Simulation summary

Calculations on gaseous BH(OEt) (name: ethoxohydridoboron) with ωB97M-V//ωB97X-D3(BJ) yield a B 2p character of the orbital vacated on vertical ionization of 52 %, a B 2s character of the orbital vacated on vertical ionization of 22 %, an O 2p character of the orbital vacated on vertical ionization of 10 %, a H 1s character of the orbital vacated on vertical ionization of 6 %, a proportion of the orbital losing an electron on vertical ionization that is not described by the free atoms' occupied shells of 9 % and a √⟨r²⟩ of the orbital emptied upon vertical ionization of 1.4 Å.
With ωB97M-V//ωB97X-D3(BJ), we obtain for gaseous BH (name: boron monohydride) a B 2p character of the orbital vacated on vertical ionization of 44 %, a B 2s character of the orbital vacated on vertical ionization of 39 %, a H 1s character of the orbital vacated on vertical ionization of 10 %, a proportion of the orbital losing an electron on vertical ionization that is not described by the free atoms' occupied shells of 6 % and a √⟨r²⟩ of the orbital emptied upon vertical ionization of 1.3 Å.